[QSGW] α-Al2O3 (R-3c), on the r2SCAN structure: computed bandgap energy = 11.02 eV [measured: band gap = 8.7 eV (hR10, ceramic, >99% purity)]